Computed values

Compound	Space group	Method	Remark	Mean AM spin splitting at the HSE06 level [eV]
Al2Ni4Mg9O16	P4/mmm	a study of an altermagnet's splitting in HSE06 (with PBEsol's k-mesh correction)	from a coarse k-mesh	0.061
NiFeO5As	C2/m	a test of r2SCAN+U's magnetic order (no splitting calculated)	-	0.000
V2Fe3CoO10	C2	a study of an altermagnet's splitting in HSE06 (with r2SCAN+U's k-mesh correction)	from a coarse k-mesh	0.237
Co2SnSe4	Pmn21	a study of an altermagnet's splitting in HSE06 (with r2SCAN's k-mesh correction)	-	0.039
monoclinic wolframite-type WCuO4	-	a test of r2SCAN's magnetic order (no splitting calculated)	-	0.000
Cr2MoO6	P42/mnm	a test of r2SCAN+U's magnetic order (no splitting calculated)	-	0.000
NaLiO4	C2	a test of r2SCAN's magnetic order (no splitting calculated)	-	0.000
NiCuLiF5	C2/c	a study of an altermagnet's splitting in HSE06 (with r2SCAN+U's k-mesh correction)	-	0.042
MgAg2O3	I-4m2	a test of r2SCAN's magnetic order (no splitting calculated)	-	0.000
TiVBr6	C2	a test of r2SCAN+U+rVV10's magnetic order (no splitting calculated)	-	0.000
Fe3LiO2F6	P-42_1m	a study of an altermagnet's splitting in HSE06 (with r2SCAN+U's k-mesh correction)	from a coarse k-mesh	0.085
double perovskite ReCaSr2O6	-	a test of r2SCAN's magnetic order (no splitting calculated)	-	0.000
PdCuO2	I4_122	a test of r2SCAN's magnetic order (no splitting calculated)	-	0.000
BaCuF4	Cmc21	a test of r2SCAN's magnetic order (no splitting calculated)	-	0.000
MnBr2	Pbcn	a study of an altermagnet's splitting in HSE06 (with r2SCAN+U+rVV10's k-mesh correction)	-	0.047
corundum-type Co2O3	-	a test of r2SCAN+U+rVV10's magnetic order (no splitting calculated)	-	0.000